According to HSE06 on r2SCAN geometries, an In atom (bonded to 5 O; 2.55 Å from the defect) at an O vacancy holding two H (charge +2; as one H on metal and a hydroxyl; the missing O was bonded to 2 Ga and 1 Zn; nearest metals Ga at 1.8 Å, Zn at 2.0 Å, Ga at 2.7 Å, Zn at 3.1 Å and Zn at 3.6 Å) in amorphous InGaZnO4 of low density (5.24 g/cm³) (remark: such values missed their lab check, which had only other elements; a learned potential made the glass) has a ¹¹⁵In quadrupole coupling C_Q (eQV_zz/h) of 288 MHz.